Computed values

At the DD-r²SCAN level, the Pt_{i} defect in α-Al2O3 (R-3c) (net spin 0 μB at charge 0 and 1 μB at charge -1, in a metastable form at charge 0) (remark: one charge is never the lowest (negative U); such values missed their lab check) shows a vertical optical ionization energy, electron to the conduction band, initial charge state -1 of 4.13 eV and a vertical emission energy for recombination of a valence band hole with the defect in charge state -1 of 6.02 eV.
According to rev-vdW-DF2, the reaction of adsorbed N2H4 with adsorbed F to give adsorbed NH2NH and adsorbed HF on Ru(0001) pre-covered with 11.8 F atoms per nm² (1.02 nm² cell) (remark: this method missed its lab check on clean surfaces' barriers; an adsorbed state may be short-lived) has a reverse E_a relative to isolated adsorbed products of 1.14 eV.
According to HISS, an O vacancy with added NH near the interface of SiO2 on Si(001) (model 2) (0.2 Å into the amorphous SiO2 from interface 1) (remark: one site in one model; one charge is only metastable; the passivant doesn't stay bonded at the defect; the same calculation in HSE06 missed its lab check) has a 0/-1 CTL with respect to the VBM of Si of 3.31 eV, a 0/-2 CTL with respect to the VBM of Si of 2.42 eV and a -1/-2 CTL with respect to the VBM of Si of 1.53 eV.
At the binary-encounter-Bethe (BEB) theory on G0W0 levels//ωB97X-D3(BJ) level, gaseous Zn(NEt2)2 (name: bis(diethylamido)zinc) (remark: not checked against measurements) shows an electron collisional ionisation rate coefficient in a Maxwellian plasma with kT_e = 2 eV of 1.2e-15 m³/s, an electron collisional ionisation rate coefficient in a Maxwellian plasma with kT_e = 3 eV of 7.6e-15 m³/s, an electron collisional ionisation rate coefficient in a Maxwellian plasma with kT_e = 5 eV of 4.4e-14 m³/s and an electron collisional ionisation rate coefficient in a Maxwellian plasma with kT_e = 10 eV of 2.2e-13 m³/s.
According to HSE06 hybrid DFT, S on O's site in rutile SnO2 (P42/mnm) (charge +1, spin 1/2, about C2v symmetry, nucleus: O with 3 Sn at 2.06 to 2.08 Å, 2.98 Å from the atom with the most spin, mean of 4 alike) (remark: this charge is never the stable one) has a smallest-magnitude principal value of the ¹⁷O hyperfine tensor of -0.55 MHz, a principal component of A(¹⁷O) with the second-largest magnitude of -0.84 MHz, an oxygen-17 hyperfine interaction tensor eigenvalue farthest from zero of -16.6 MHz and an A_iso^core(¹⁷O) of 4.15 MHz.
At the binary-encounter-Bethe (BEB) theory on G0W0 levels//ωB97X-D3(BJ) level, gaseous AsMe2(iPr) (name: isopropyldimethylarsine) (remark: not checked against measurements) shows an electron energy at the ionization cross section maximum of 68 eV.
At the HISS + transition-state theory with a kT/h prefactor level, a regular Hf-O bond near the interface of orthorhombic Hf0.5Zr0.5O2(100) on amorphous SiO2 (0.2 Å into the orthorhombic Hf0.5Zr0.5O2 from interface 1, total charge 0, reaction: among the atoms of Hf-O + HF, a step that breaks Zr-O, Hf-O, Hf-O, Hf-O, Si-O and F-H and forms Zr-O, Hf-O, Hf-O, Si-F and O-H) (remark: one path at one site in one model; a more direct path may be much lower; an end point may not be fully relaxed; not checked against measurements) shows an order of magnitude, log10(k/s⁻¹), of the forward rate with zero-point vibrational energy correction at 125 °C of -6.5 and an order of magnitude, log10(k/s⁻¹), of the forward rate with zero-point vibrational energy correction at 400 °C of 1.6.
According to PBEsol on HSE06 geometries, a Ga_{Ti}-V_{O} pair in rutile TiO2 (P42/mnm) (charge 0, spin 1/2, about C1 symmetry, nucleus: Ti with 6 O at 1.84 to 2.06 Å, 2.82 Å from the atom with the most spin) (remark: hardly checked against measurements for such a metal; the defect's images may have set the spin's place; much of the isotropic part may be the PAW potential's error; the orbital term is left out, and may be large) has an isotropic hyperfine parameter a for ⁴⁷Ti of 4.43 MHz.
According to r2SCAN meta-GGA, amorphous Y2O3 with one added Ga atom (charge +3, mean over cells) (remark: not checked against measurements; a learned potential made the glass) has a barrier to diffuse 10 Å from its lowest-energy site of 4.28 eV.
At the PBE0-D3(BJ)//ωB97X-D3(BJ) level, the vapor-phase conversion of In(C2H5)(CH3)2 and Zn(C2H5)2 into In(C2H5)2(CH3) and Zn(C2H5)(CH3) by exchange of ligands (remark: not checked against measurements) shows a molar reaction enthalpy Δ_rH at T = 298 K of -4.5 kJ mol⁻¹.
According to HSE06 ΔSCF, a C atom (bonded to 4 Si at 1.85 to 2.14 Å; 3.0 Å from the defect's centre; 3.9 Å into the 4H-SiC from the interface at the Si face (0001) of 4H-SiC) at a C vacancy (charge -2; 6.4 Å into the 4H-SiC from the interface at the Si face (0001) of 4H-SiC) in a stack of SiO2 on the polar faces of 4H-SiC (remark: atoms' shifts narrowly missed their lab check; one small model of the interface) has an E_B(C 1s, with defect) − E_B(C 1s, same atom without defect) of -1.39 eV.
According to HSE06 on r²SCAN geometries, an O atom (bonded to 1 In and 2 Ga; 2.96 Å from the defect) at an O vacancy with one H 2.5 Å away (charge -1; as H on metal; the missing O was bonded to 3 In; the metals nearest to the vacant site are In at 1.6 Å, In at 1.9 Å, In at 2.2 Å, Ga at 3.2 Å and In at 3.5 Å) in amorphous In-Ga oxide (In:Ga = 1:1) (remark: such values missed their lab check; a learned potential made the glass; metals trap two of the electrons, and in HSE06 such forms are almost never as stable as charge +1) has a ¹⁷O quadrupole coupling C_Q (eQV_zz/h) of 5.22 MHz.
At the HSE06 ΔSCF on r²SCAN+rVV10 geometries level, a C atom (in C13H17HfO; bonded to H, 2 C and Hf; one of 8 alike) of reacted Hf(MeCp)2Me(OMe) (split into C13H17ClHfO (with Cl from the slab, with no bond to the surface) and CH3 (on Si)) on chlorine-passivated Si(100)-2×1 surface with a single Cl on every dimer atom (coverage 0.42 per nm²) (remark: not checked against measurements; other products may be lower) shows a core-level C 1s binding-energy shift (relative to C bonded to H, 2 C and Hf in gaseous Hf(MeCp)2Me(OMe), a mean over 8 such atoms) of -0.45 eV.
According to RPBE//r²SCAN+rVV10, the ligand transfer O* + SiF4 → O-SiF3* + F*, which hands F to a top Si atom (originally bonded to 4 O) on amorphous SiO2 bearing 1.4 free OH groups per nm² (1.45 nm² cell) (remark: not checked against measurements; one patch of a glass that a learned potential made; the site is in a strained three-membered ring; the surface is metastable, as it has a lower form) has a ΔE_ads before reaction (negative if bound) of 0.38 eV and an energy of reaction, separated reactants to product of -0.96 eV.
According to DD-PBE0 on HSE06 geometries, Ca on Zr's site next to F on O's site in monoclinic ZrO2 (P21/c) (charge 0, spin 1/2, on the O site with 3 Zr at a mean 2.09 Å, about C1 symmetry, nucleus: Zr with 7 O at 2.04 to 2.35 Å, 2.06 Å from the atom with the most spin) (remark: this charge is never the stable one) has a ⁹¹Zr nuclear quadrupole coupling constant (NQCC) of 25.4 MHz and an atomic spin population (Voronoi partitioning) of -0.017 electrons.
At the r²SCAN+rVV10 level, a loss peak (mostly the wag of CH2 bonded to C and Zn) in the infrared difference spectrum (after less before, reacting groups only, field normal to the surface, 20 cm-1 line width) of the step O-H* + O-ZnEt* → (O)2Zn* + C2H6 (earlier: ZnEt2 binds at O-H and loses Et as C2H6) on a-InGaZnO4 (6.9 OH/nm²) (1.2 nm² cell) (remark: such values missed their lab check in r2SCAN+rVV10; one small patch, and a learned potential made the glass; the product may have lower forms) shows an ω_harm of 1192 cm⁻¹.